Simulation summary

GGA-PBE predicts that a neutral magnesium self-interstitial (Mgᵢ) in CaMg₁₄Nb in P6̄m2, no. 187 (48-atom supercell) has a density of electronic states g(E) within roughly 0.4 eV on either side of the Fermi level of 0.512 states/eV per atom.
CHGNet 0.3.0 (machine-learned potential) gives the sodium zinc antimonide (100) surface in P4/nmm, no. 129 (4.4 Å slab) a γ_surf of 0.12 J/m².
PET-OMat-S (machine-learned potential) predicts that a neutral Ge interstitial in SiGe in R3m (32-atom cell, Ge-rich) has an E_form of 3.38 eV.
HSE06@PBE gives the CaSrF₄ (112̄0) surface in R3̄m, no. 166 (4.0 Å slab) a calculated energy band gap of 7.89 eV.
GGA-PBE predicts that Sn₃SiGe₄ in P4̄3m, no. 215 has a polycrystalline P-wave velocity of 4.334 km s⁻¹, a transverse acoustic velocity vT in polycrystalline form of 2.564 km s⁻¹ and a Debye characteristic temperature from elastic data of 279.2 K.
r2SCAN+D3(BJ) predicts that the Ga₂AlAs₃ (112̄0) surface in P3m1, no. 156 (8.0 Å slab) (remark: doubtful: it includes the strain energy of another functional's geometry) has a γ_surf of 0.90 J/m².
r2SCAN+rVV10 predicts that SiSSe in P3m1, no. 156 has a hole eff. mass (directional harmonic avg.) of 0.542 m₀.
PBE+D4 gives the Al₅P₂As₃ (112̄0) surface in R3m, no. 160 (6.0 Å slab) an ionization energy of 5.33 eV.
vdW-DF-cx gives a neutral phosphorus monovacancy (V(P)) (site 3 of 4) in TaWMo₄P₆ in Pmm2, no. 25 (24-atom supercell) a density of electronic states g(E) within roughly 0.4 eV on either side of the Fermi level of 0.520 states/eV per atom.
DFT-LDA gives the Mn₂SiGe (100) surface in P2₁, no. 4 (13.7 Å slab) a density of electronic states g(E) within roughly 0.2 eV on either side of the Fermi level of 0.755 states/eV per atom, a spin polarisation of the electronic states near the Fermi level of -24.59 % and a largest single-site spin moment (m_max) of 2.600 Bohr magnetons.
PBE0@PBE gives ZnCl2 in Pna21 a calculated smallest direct gap of 6.414 eV.
PBE0@PBE predicts that the MgZnO₂ (112̄0) surface in P3m1, no. 156 (9.9 Å slab) has an ionization energy of 7.63 eV.
GGA-PBEsol predicts that HfTi2VO8 in P2/m has a net spin moment of 0.08 μ_B/atom.
PBE+D3(BJ) gives a neutral cadmium monovacancy (V(Cd)) (site 4 of 5) in Cd₅HgS₆ in P3m1, no. 156 (36-atom supercell) a largest single-site spin moment (m_max) of 0.000 Bohr magnetons.
HSE03 predicts that WMoS₂Te₂ in P6̄m2, no. 187 has a calculated highest occupied to lowest unoccupied eigenvalue gap of 0.000 eV.
GGA-PBE gives SnSi5 in P3m1 an average volume per atom of 22.8 Å³ per atom.
GGA-PBE gives GeSi2N4 in Pm an average volume per atom of 11.3 Å³ per atom.
Measurements on SiO2 (amorphous) find an ionisation energy of 9.4 eV. r2SCAN+rVV10 gives the (100) surface of SiO2 in I41/amd (5.3 Å film) an ionization energy of 7.13 eV.
GGA-PBE predicts that TiPtSi₂ in Pmn2₁, no. 31 has a density of electronic states g(E) within roughly 0.2 eV on either side of the Fermi level of 0.439 states/eV per atom.
PW91 predicts that a sulfur-for-phosphorus substitution (S(P)) in boron subphosphide in R3̄m, no. 166 (1 out of 4) has a net spin magnetization integrated over the cell of 0.970 Bohr magnetons and a largest single-site spin moment (m_max) of 0.261 Bohr magnetons.
r²SCAN predicts that the Mo₂As₂O (0001) surface in R3̄m, no. 166 (6.3 Å slab) has a work function Φ of 4.86 eV.
DFT-LDA gives an ultrathin sheet of Hf₂VSe₆ in C2/m, no. 12 (1 layer thick) a net spin moment of 0.13 μ_B/atom.
HSE03 gives a sheet of SnBiSbTe4 in R3m (1 layer) a calculated energy band gap of 0.83 eV.
PBE+D3(BJ) predicts that a neutral As vacancy in a sheet of GeAsSe (24-atom cell) (remark: doubtful) has a work function Φ of 4.46 eV.